{"compound": "BaMg2Si2", "space_group": "I4/mmm", "method": "r2SCAN + spin-orbit coupling", "remark": "The undoped crystal's own electrons and holes change the coefficient by 10 μV/K or more up to 10²¹ per cm³ at 300 K, up to 10²¹ at 600 K and up to 10²¹ at 900 K, and the second set's often at heavier doping and lower temperature too. Those values, of which some even have their sign reversed, hang on the overlap, and on giving electrons and holes the same relaxation time. r2SCAN can close a real gap. HSE06 gives these bands no gap", "undoped thermopower S at 300 K with relaxation time inversely proportional to the DOS [μV K⁻¹]": 9, "undoped thermopower S at 600 K with relaxation time inversely proportional to the DOS [μV K⁻¹]": 15, "undoped thermopower S at 900 K with relaxation time inversely proportional to the DOS [μV K⁻¹]": 18}
{"compound": "strontium zinc hafnium nitride SrZnHf₂N₄", "space_group": "Cmcm, No. 63", "method": "HSE06 + spin-orbit coupling", "undoped thermopower S at 900 K with relaxation time inversely proportional to the DOS [μV K⁻¹]": -734}
{"compound": "WMo2Se2S4", "space_group": "P3m1", "method": "r2SCAN + spin-orbit coupling", "remark": "The undoped crystal's own electrons and holes change the coefficient by 10 μV/K or more up to 10¹⁹ per cm³ at 900 K, and the second set's often at heavier doping and lower temperature too. Those values hang on the gap, and on giving electrons and holes the same relaxation time. r2SCAN usually makes a gap too narrow. HSE06 gives these bands a gap of 1.08 eV", "undoped thermopower S at 600 K with relaxation time inversely proportional to the DOS [μV K⁻¹]": -328, "undoped thermopower S at 900 K with relaxation time inversely proportional to the DOS [μV K⁻¹]": -256}
{"compound": "bismuth zinc oxide Bi₂ZnO₄", "space_group": "C2/m, No. 12", "method": "r2SCAN + spin-orbit coupling", "undoped thermopower S at 900 K with relaxation time inversely proportional to the DOS [μV K⁻¹]": -864}
{"compound": "Ag₂CdGeO₄", "space_group": "I4̄, No. 82", "method": "HSE06 + spin-orbit coupling", "undoped thermopower S at 600 K with relaxation time inversely proportional to the DOS [μV K⁻¹]": -718, "undoped thermopower S at 900 K with relaxation time inversely proportional to the DOS [μV K⁻¹]": -494}
{"compound": "La2Ni5C3", "space_group": "P4/mbm", "method": "r2SCAN + spin-orbit coupling", "remark": "The undoped crystal's own electrons and holes change the coefficient by 10 μV/K or more up to 10²¹ per cm³ at 300 K, up to 10²¹ at 600 K and up to 10²¹ at 900 K, and the second set's often at heavier doping and lower temperature too. Those values hang on the overlap, and on giving electrons and holes the same relaxation time. r2SCAN can close a real gap", "undoped thermopower S at 300 K with relaxation time inversely proportional to the DOS [μV K⁻¹]": 15, "undoped thermopower S at 600 K with relaxation time inversely proportional to the DOS [μV K⁻¹]": 8, "undoped thermopower S at 900 K with relaxation time inversely proportional to the DOS [μV K⁻¹]": -14}
{"compound": "ordered Cd₀.₅Zn₀.₅Se", "space_group": "P4̄m2, No. 115", "method": "r2SCAN + spin-orbit coupling", "undoped thermopower S at 900 K with relaxation time inversely proportional to the DOS [μV K⁻¹]": -691}
{"compound": "Li2CuAs", "space_group": "P63/mmc", "method": "HSE06 + spin-orbit coupling", "undoped thermopower S at 300 K with relaxation time inversely proportional to the DOS [μV K⁻¹]": -14, "undoped thermopower S at 600 K with relaxation time inversely proportional to the DOS [μV K⁻¹]": -40, "undoped thermopower S at 900 K with relaxation time inversely proportional to the DOS [μV K⁻¹]": -42}
{"compound": "half-Heusler HoPtSb", "method": "HSE06 hybrid DFT", "undoped thermopower S at 600 K with relaxation time inversely proportional to the DOS [μV K⁻¹]": -315, "undoped thermopower S at 900 K with relaxation time inversely proportional to the DOS [μV K⁻¹]": 4}
{"compound": "Ag₂AlBO₄", "space_group": "I4̄, No. 82", "method": "r2SCAN + spin-orbit coupling", "remark": "The undoped crystal's own electrons and holes change the coefficient by 10 μV/K or more up to 10¹⁸ per cm³ at 900 K, and the second set's often at heavier doping and lower temperature too. Those values hang on the gap, and on giving electrons and holes the same relaxation time. r2SCAN usually makes a gap too narrow. HSE06 gives these bands a gap of 2.44 eV; The holes are so heavy that they may hop rather than move in bands, which the calculation assumes", "undoped thermopower S at 900 K with relaxation time inversely proportional to the DOS [μV K⁻¹]": -649}
{"compound": "marcasite-type As₂Co", "method": "r2SCAN + spin-orbit coupling", "remark": "The undoped crystal's own electrons and holes change the coefficient by 10 μV/K or more up to 10²¹ per cm³ at 300 K, up to 10²¹ at 600 K and up to 10²¹ at 900 K, and the second set's often at heavier doping and lower temperature too. Those values, of which some even have their sign reversed, hang on the overlap, and on giving electrons and holes the same relaxation time. r2SCAN can close a real gap. HSE06 gives these bands no gap", "undoped thermopower S at 300 K with relaxation time inversely proportional to the DOS [μV K⁻¹]": -18, "undoped thermopower S at 600 K with relaxation time inversely proportional to the DOS [μV K⁻¹]": -34, "undoped thermopower S at 900 K with relaxation time inversely proportional to the DOS [μV K⁻¹]": -49}
{"compound": "bismuth gallium selenide BiGaSe₃", "space_group": "Ama2, No. 40", "method": "HSE06 + spin-orbit coupling", "undoped thermopower S at 900 K with relaxation time inversely proportional to the DOS [μV K⁻¹]": -746}
{"compound": "silver gold oxide AgAuO₂", "space_group": "P2₁/c, No. 14", "method": "r2SCAN + spin-orbit coupling", "remark": "The undoped crystal's own electrons and holes change the coefficient by 10 μV/K or more up to 10¹⁹ per cm³ at 900 K, and the second set's often at heavier doping and lower temperature too. Those values, of which some even have their sign reversed, hang on the gap, and on giving electrons and holes the same relaxation time. r2SCAN usually makes a gap too narrow. HSE06 gives these bands a gap of 1.85 eV", "undoped thermopower S at 600 K with relaxation time inversely proportional to the DOS [μV K⁻¹]": -214, "undoped thermopower S at 900 K with relaxation time inversely proportional to the DOS [μV K⁻¹]": -263}
{"compound": "RhAsO4", "space_group": "I41md", "method": "HSE06 + spin-orbit coupling", "undoped thermopower S at 900 K with relaxation time inversely proportional to the DOS [μV K⁻¹]": -834}
{"compound": "BiSe₃Te", "space_group": "P2₁/m, No. 11", "method": "r2SCAN + spin-orbit coupling", "remark": "The undoped crystal's own electrons and holes change the coefficient by 10 μV/K or more up to 10²¹ per cm³ at 300 K, up to 10²¹ at 600 K and up to 10²¹ at 900 K, and the second set's often at heavier doping and lower temperature too. Those values, of which some even have their sign reversed, hang on the overlap, and on giving electrons and holes the same relaxation time. r2SCAN can close a real gap. HSE06 gives these bands no gap", "undoped thermopower S at 300 K with relaxation time inversely proportional to the DOS [μV K⁻¹]": 10, "undoped thermopower S at 600 K with relaxation time inversely proportional to the DOS [μV K⁻¹]": 10, "undoped thermopower S at 900 K with relaxation time inversely proportional to the DOS [μV K⁻¹]": 9}
{"compound": "ThPtSn", "space_group": "F-43m", "method": "HSE06 + spin-orbit coupling", "undoped thermopower S at 600 K with relaxation time inversely proportional to the DOS [μV K⁻¹]": 162, "undoped thermopower S at 900 K with relaxation time inversely proportional to the DOS [μV K⁻¹]": 38}
{"compound": "ordered LaSe₁.₇₅S₀.₂₅", "space_group": "P1, No. 1", "method": "r2SCAN + spin-orbit coupling", "remark": "The undoped crystal's own electrons and holes change the coefficient by 10 μV/K or more up to 10¹⁹ per cm³ at 600 K and up to 10¹⁹ at 900 K, and the second set's often at heavier doping and lower temperature too. Those values hang on the gap, and on giving electrons and holes the same relaxation time. r2SCAN usually makes a gap too narrow", "undoped thermopower S at 300 K with relaxation time inversely proportional to the DOS [μV K⁻¹]": -354, "undoped thermopower S at 600 K with relaxation time inversely proportional to the DOS [μV K⁻¹]": -166, "undoped thermopower S at 900 K with relaxation time inversely proportional to the DOS [μV K⁻¹]": -96}
{"compound": "Cu3TaTeSe2S", "space_group": "Cm", "method": "r2SCAN + spin-orbit coupling", "undoped thermopower S at 900 K with relaxation time inversely proportional to the DOS [μV K⁻¹]": 707}
{"compound": "CdCu₂GeS₂Te₂", "space_group": "C2, No. 5", "method": "HSE06 + spin-orbit coupling", "undoped thermopower S at 600 K with relaxation time inversely proportional to the DOS [μV K⁻¹]": -792, "undoped thermopower S at 900 K with relaxation time inversely proportional to the DOS [μV K⁻¹]": -529}
{"compound": "ordered W₀.₅Mo₀.₅S₂", "space_group": "P3̄m1, No. 164", "method": "r2SCAN + spin-orbit coupling", "remark": "The undoped crystal's own electrons and holes change the coefficient by 10 μV/K or more up to 10¹⁸ per cm³ at 900 K, and the second set's often at heavier doping and lower temperature too. Those values hang on the gap, and on giving electrons and holes the same relaxation time. r2SCAN usually makes a gap too narrow. HSE06 gives these bands a gap of 1.33 eV", "undoped thermopower S at 600 K with relaxation time inversely proportional to the DOS [μV K⁻¹]": 632, "undoped thermopower S at 900 K with relaxation time inversely proportional to the DOS [μV K⁻¹]": 459}
{"compound": "Cu₃PSe₄", "space_group": "I4̄2m, No. 121", "method": "r2SCAN + spin-orbit coupling", "remark": "The undoped crystal's own electrons and holes change the coefficient by 10 μV/K or more up to 10¹⁸ per cm³ at 300 K, up to 10¹⁹ at 600 K and up to 10²⁰ at 900 K, and the second set's often at heavier doping and lower temperature too. Those values, of which some even have their sign reversed, hang on the gap, and on giving electrons and holes the same relaxation time. r2SCAN usually makes a gap too narrow. HSE06 gives these bands a gap of 0.89 eV", "undoped thermopower S at 300 K with relaxation time inversely proportional to the DOS [μV K⁻¹]": -269, "undoped thermopower S at 600 K with relaxation time inversely proportional to the DOS [μV K⁻¹]": -187, "undoped thermopower S at 900 K with relaxation time inversely proportional to the DOS [μV K⁻¹]": -134}
{"compound": "GeIn₃O₆", "space_group": "Cmc2₁, No. 36", "method": "r2SCAN + spin-orbit coupling", "remark": "The undoped crystal's own electrons and holes change the coefficient by 10 μV/K or more up to 10²¹ per cm³ at 300 K, up to 10²¹ at 600 K and up to 10²¹ at 900 K, and the second set's often at heavier doping and lower temperature too. Those values, of which some even have their sign reversed, hang on the overlap, and on giving electrons and holes the same relaxation time. r2SCAN can close a real gap. HSE06 gives these bands no gap", "undoped thermopower S at 300 K with relaxation time inversely proportional to the DOS [μV K⁻¹]": 5, "undoped thermopower S at 600 K with relaxation time inversely proportional to the DOS [μV K⁻¹]": 10, "undoped thermopower S at 900 K with relaxation time inversely proportional to the DOS [μV K⁻¹]": 16}
{"compound": "bismuth indium sulfide Bi₃InS₆", "space_group": "R3m, No. 160", "method": "r2SCAN + spin-orbit coupling", "remark": "The undoped crystal's own electrons and holes change the coefficient by 10 μV/K or more up to 10¹⁸ per cm³ at 600 K and up to 10¹⁹ at 900 K, and the second set's often at heavier doping and lower temperature too. Those values, of which some even have their sign reversed, hang on the gap, and on giving electrons and holes the same relaxation time. r2SCAN usually makes a gap too narrow. HSE06 gives these bands a gap of 0.81 eV", "undoped thermopower S at 300 K with relaxation time inversely proportional to the DOS [μV K⁻¹]": -829, "undoped thermopower S at 600 K with relaxation time inversely proportional to the DOS [μV K⁻¹]": -500, "undoped thermopower S at 900 K with relaxation time inversely proportional to the DOS [μV K⁻¹]": -361}
{"compound": "defect chalcopyrite Ga₂Te₄Zn", "method": "HSE06 + spin-orbit coupling", "undoped thermopower S at 900 K with relaxation time inversely proportional to the DOS [μV K⁻¹]": -118}